Simulation summary

* GaNi2Ti3 (space group P4/mmm): DFT-PBEsol elastic constant C33 206.2 GPa, elastic constant C44 63.70 GPa, Poisson's ratio (Hill average) 0.363, longitudinal speed of sound in a polycrystal 5.615 km/s, transverse speed of sound in a polycrystal 2.605 km/s, elastic Debye temperature 364.1 K
* Mg3O8Sb2 (space group R-3m): DFT-PBEsol elastic constant C33 215.7 GPa, elastic constant C44 46.09 GPa, Poisson's ratio (Hill average) 0.305, longitudinal speed of sound in a polycrystal 6.229 km/s, transverse speed of sound in a polycrystal 3.301 km/s, elastic Debye temperature 480.2 K
* As2CuGa3Se2 (space group P-4m2): DFT-r2SCAN elastic constant C33 105.4 GPa, elastic constant C44 48.68 GPa, Poisson's ratio (Hill average) 0.271, longitudinal speed of sound in a polycrystal 4.767 km/s, transverse speed of sound in a polycrystal 2.674 km/s, elastic Debye temperature 314.6 K
* Fe2GaV (space group P4/mmm): DFT-HSE06 elastic constant C33 459.5 GPa, elastic constant C44 185.0 GPa, Poisson's ratio (Hill average) 0.218, longitudinal speed of sound in a polycrystal 7.432 km/s, transverse speed of sound in a polycrystal 4.461 km/s, elastic Debye temperature 654.1 K
* NbSiTi (space group P-62m): DFT-PBEsol elastic constant C33 261.1 GPa, elastic constant C44 111.4 GPa, Poisson's ratio (Hill average) 0.278, longitudinal speed of sound in a polycrystal 7.133 km/s, transverse speed of sound in a polycrystal 3.956 km/s, elastic Debye temperature 525.9 K
* Al2Si2Zr (space group P-3m1): DFT-PBEsol elastic constant C33 162.0 GPa, elastic constant C44 66.25 GPa, Drude plasma energy (mean over directions) 2.986 eV, Drude plasma energy (in the basal plane) 3.495 eV, Drude plasma energy (along c) 1.520 eV, resistivity times mean free path, ρλ (mean over directions) 32.44 10⁻¹⁶ Ω m²
* Al2BaZn2 (space group I4/mmm): DFT-r2SCAN elastic constant C33 79.79 GPa, elastic constant C44 51.34 GPa, Drude plasma energy (mean over directions) 5.431 eV, Drude plasma energy (in the basal plane) 5.840 eV, Drude plasma energy (along c) 4.503 eV, resistivity times mean free path, ρλ (mean over directions) 13.73 10⁻¹⁶ Ω m²
* AlGa2MgSr (space group I-4m2): DFT-PBEsol elastic constant C33 107.9 GPa, elastic constant C44 50.68 GPa, Drude plasma energy (mean over directions) 4.376 eV, Drude plasma energy (in the basal plane) 4.825 eV, Drude plasma energy (along c) 3.298 eV, resistivity times mean free path, ρλ (mean over directions) 20.36 10⁻¹⁶ Ω m²
* N6NbTi2Zr3 (space group P-3m1): DFT-PBEsol elastic constant C33 462.6 GPa, elastic constant C44 206.9 GPa, Poisson's ratio (Hill average) 0.251, longitudinal speed of sound in a polycrystal 8.506 km/s, transverse speed of sound in a polycrystal 4.904 km/s, elastic Debye temperature 734.7 K
* AsCTiW (space group P-6m2): DFT-PBEsol elastic constant C33 361.7 GPa, elastic constant C44 139.3 GPa, Poisson's ratio (Hill average) 0.274, longitudinal speed of sound in a polycrystal 6.106 km/s, transverse speed of sound in a polycrystal 3.406 km/s, elastic Debye temperature 481.3 K
* Al6NiRu5 (space group P4/mmm): DFT-PBEsol elastic constant C33 338.1 GPa, elastic constant C44 125.6 GPa, Poisson's ratio (Hill average) 0.275, longitudinal speed of sound in a polycrystal 6.801 km/s, transverse speed of sound in a polycrystal 3.790 km/s, elastic Debye temperature 534.8 K
* Pt6TiZn (space group P4/mmm): DFT-HSE06 elastic constant C33 343.9 GPa, elastic constant C44 116.8 GPa, Poisson's ratio (Hill average) 0.326, longitudinal speed of sound in a polycrystal 4.571 km/s, transverse speed of sound in a polycrystal 2.325 km/s, elastic Debye temperature 316.1 K
* TiMoNi2Zn2 (space group P-3m1): DFT-HSE06 elastic constant C33 395.2 GPa, elastic constant C44 56.86 GPa, Poisson's ratio (Hill average) 0.292, longitudinal speed of sound in a polycrystal 5.881 km/s, transverse speed of sound in a polycrystal 3.185 km/s, elastic Debye temperature 450.1 K
* Ta2W7 (space group P-3m1): DFT-PBEsol elastic constant C33 454.5 GPa, elastic constant C44 151.4 GPa, Poisson's ratio (Hill average) 0.299, longitudinal speed of sound in a polycrystal 5.048 km/s, transverse speed of sound in a polycrystal 2.703 km/s, elastic Debye temperature 356.4 K
* C3Nb3Ta2V (space group P3m1): DFT-PBEsol elastic constant C33 466.1 GPa, elastic constant C44 71.59 GPa, Poisson's ratio (Hill average) 0.316, longitudinal speed of sound in a polycrystal 6.112 km/s, transverse speed of sound in a polycrystal 3.168 km/s, elastic Debye temperature 446.2 K
* ordered Mg1.5Zn0.5IrSi (space group P3m1): DFT-PBEsol elastic constant C33 174.3 GPa, elastic constant C44 70.16 GPa, Poisson's ratio (Hill average) 0.251, longitudinal speed of sound in a polycrystal 5.476 km/s, transverse speed of sound in a polycrystal 3.155 km/s, elastic Debye temperature 414.7 K